- In2AlN3 (P3m1, #156), at 5 GPa: GLLB-SC calculated band gap 1.22 eV
- Ba2V2Se2OF2 (I4/mmm, #139): PBEsol+DMFT (remark: not the ground state) largest persistent d-electron local moment in the paramagnet 2.909 μB, max. d-shell μ_inst 3.011 μB
- K2PdH6 (Fm-3m, #225): r2SCAN total (electronic + ionic) dielectric constant 5.5
- Ni6InSb (P-6m2): vdW-DF2 lowest ω_opt(Γ) (< 0 if imaginary) 78.50 1/cm
- Mg2SiGeAs4 (I-4, #82): r2SCAN mean atomic volume 24.0 Å3/atom
- Sr2MgS3 (P-3m1): r2SCAN harmonic mean of the directional hole effective masses 0.557 m_e
- SrPdCu4 (F-43m, #216): WC N(E) within ~0.2 eV of EF 0.219 states/eV per atom
- HgZn4Te5 (P3m1, #156): SOGGA ΔEf -0.28 eV atom⁻¹
- MgLu2HfO6 (R-3, #148): MACE-MPA-0 (machine-learned potential) C44 44.86 GPa, Poisson's ratio (Hill) 0.241, aggregate compressional wave velocity VP 4.952 km/s, isotropic aggregate VS 2.893 km/s, θD from elastic constants 408.3 K
- V5Pb (Cmmm, #65): r²SCAN+SOC (remark: doubtful: it includes the strain energy of another functional's geometry) ΔEf 0.12 eV atom⁻¹
- SrGaH5 (F-43m, #216): PBEsol+D3 mean atomic volume 10.0 Å3/atom
- TiAlO3 (R-3, #148): r2SCAN unit-cell parameter a 4.895 Å, c-axis length 13.76 Å, mass density 4.287 g/cm^3, average nearest-neighbor distance 1.886 Å, minimum first-shell coordination distance d_min of O 1.855 Å, first-shell O bond distance (max.) 2.103 Å
- hexagonal InGaO3 (P63/mmc, #194), -0.8% biaxial strain in the (11-20) plane: PET-OMat-S (machine-learned potential) elastic strain energy 1.166 meV/atom, avg. in-plane stress (+ = tension) -1.962 GPa
- LiSrZnF6 (P312, #149), +1.5% biaxial strain in the (0001) plane, other dimensions held: r2SCAN N(E) within ~0.2 eV of EF 1.059 states/eV per atom, elastic strain energy 2.458 meV/atom, avg. in-plane stress (+ = tension) 1.843 GPa
- KAlSeS (C2, #5): PBEsol effective mass of electrons 0.34 m_e
- LuInTe2 (R3m): r2SCAN (remark: doubtful: the gap is so narrow that the bands may be inverted) harmonic mean of the directional hole effective masses 0.187 m_e
- Sn4TeSeS6 (R3m): B1WC mixing energy relative to Sn2SeS3 and Sn2TeS3 in the R-3m structure 3.685 meV/atom
- TiSi4C5 (I-4, #82): GFN1-xTB (tight binding) Hill shear modulus 95.79 GPa, modulus of elasticity (Hill average) 244.8 GPa, C11 287.8 GPa, C12 123.4 GPa, C13 140.1 GPa
- ZrTa (P4/nmm, #129), on the lattice of ZrMo: r2SCAN N(E) within ~0.2 eV of EF 1.147 states/eV per atom, mean Fermi speed 4.400 10⁵ m/s, directionally averaged bare plasma frequency 6.211 eV, in-plane Drude plasma frequency 6.734 eV, unscreened plasma frequency along c 5.001 eV, bulk resistivity × MFP, directional mean 6.562 10⁻¹⁶ Ω m²
- BaSrTe2 (R3m, #160): PBEsol mean atomic volume 39.0 Å3/atom
- SrBaSSe (R3m): LC-ωPBE calculated band gap 7.73 eV
- RhCdAuZn3 (I4/mmm, #139): r²SCAN+SOC N(E) within ~0.4 eV of EF 0.272 states/eV per atom, mixing energy relative to RhAu2Zn3 and RhCd2Zn3 in the P4/mmm structure -25.26 meV/atom
- InGa2AlSb4 (C2/m, #12): MACE-MPA-0 (machine-learned potential) (remark: without LO-TO splitting) top zone-centre optical mode 207 1/cm
- InSbS3 (Cmc21, #36), -2.4% uniaxial strain along [010]: HSE06+D3(BJ) calculated band gap 0.95 eV
- BaAg5 (F-43m): HISS calculated band gap 0.00 eV
- HfRu2Cd (P4/mmm): LDA mean atomic volume 15.6 Å3/atom
- RuIr3 (Cmmm, #65): LDA (remark: doubtful: it includes the strain energy of another functional's geometry) relative energy vs. the I4/mmm polymorph 8.35 meV/atom
- In4O5Te (C2/m): r2SCAN mean radius of the first coordination shell around the oxygen site 2.393 Å
- CdHf3N4 (Pm-3m, #221): HSE06 calculated band gap 0.00 eV
- HfCuGaAl (Pmmm, #47): N12 mean atomic volume 15.5 Å3/atom
- SrLa2TiO6 (R-3, #148): LDA (remark: doubtful: it includes the strain energy of another functional's geometry) ΔEf -3.57 eV atom⁻¹
- Y2Se3 (P-3m1): LDA mean atomic volume 25.0 Å3/atom